First-principles data

Calculations on the Si–N bond-breaking reaction of the SiCN model cluster Si(CH3)2(NH2)-NHSiH3 with HF and H3PO4 in water (3 extra explicit H2O, [preassociated etchant] = 1 M, associative mechanism) with LC-ωPBE-D3(BJ)/SMD//B3LYP-D4 (remark: this method missed its lab check; the change with temperature is unreliable; ωB97M-V's Si-N barriers are far below those from measured etch rates) yield a base-10 logarithm of the per-bond Eyring rate in s⁻¹ at 80 °C and a pre-associated etchant concentration of 1 mol L⁻¹ of 7.8 and a base-10 logarithm of the per-bond Eyring rate in s⁻¹ at 160 °C and a pre-associated etchant concentration of 1 mol L⁻¹ of 8.8.
Calculations on H3O⁺-mediated Sc–O bond hydrolysis in ScF2(H2O)–OSc(OH)2(H2O) (Sc2O3 cluster model) in aqueous solution (explicit solvation by 3 extra waters, 1 molar etchant, hydrolytic mechanism) with LC-ωPBE-D3(BJ)/SMD//B3LYP-D4 (remark: this method missed its lab check; the change with temperature is unreliable; the metal has fewer neighbors than in many solids, so may react far more easily than its film; the metal may hold too few waters; ωB97M-V's barriers on metals are below measured ones; forms with a further bridge, which can be much lower, were left out) yield a log10 of the per-bond transition state theory rate in s⁻¹ at 80 °C in 1 M etchant of 5.7 and a log10 of the per-bond transition state theory rate in s⁻¹ at 160 °C in 1 M etchant of 7.0.